formula & space group & method & absorption of a small sphere in water (400 to 700 nm) [μm²/μm³] & absorption of a small sphere in water (700 to 1350 nm) [μm²/μm³] \\
\hline
La6Sn2ON & Fm-3m & r2SCAN+rVV10 & 19 & 9.0 \\